First-principles data

| Crystal | Symmetry | Method | Result |
|---|---|---|---|
| ZrFe3Co2 | Imm2 | r2SCAN+rVV10 | density of states within about 0.4 eV of the Fermi level 0.784 states/eV per atom; spin polarisation near the Fermi level -50.78 %; largest spin moment on one atom 3.115 μB |
| Sn2GeC9 | P3m1 | hybrid DFT (HSE06) | density of states within about 0.4 eV of the Fermi level 0.127 states/eV per atom |
| ZrSc7As4 | I-42m | hybrid DFT (HSE06) | density of states within about 0.4 eV of the Fermi level 0.528 states/eV per atom |
| SrCaMn4P4 | Cmmm | hybrid DFT (HSE06) | density of states within about 0.4 eV of the Fermi level 0.234 states/eV per atom; spin polarisation near the Fermi level -12.22 %; largest spin moment on one atom 4.402 μB |
| Ca4Cu4SbAs3 | I4mm | DFT (r2SCAN) | density of states within about 0.4 eV of the Fermi level 0.083 states/eV per atom; highest zone-centre vibration of the computed cell 226.0 cm⁻¹; energy of mixing from CaCuAs and CaCuSb in the P4/nmm structure 11.79 meV/atom |
| Mg5CdPt4Au2 | I4/mmm | r2SCAN+rVV10 | density of states within about 0.4 eV of the Fermi level 0.238 states/eV per atom |
| CoPd2Al3 | P4/mmm | DFT (r2SCAN) | density of states within about 0.4 eV of the Fermi level 0.365 states/eV per atom; spin polarisation near the Fermi level -2.74 %; largest spin moment on one atom 0.814 μB |
| SnGe5P6 | Cm | rMS-RPBEl | density of states within about 0.4 eV of the Fermi level 0.047 states/eV per atom |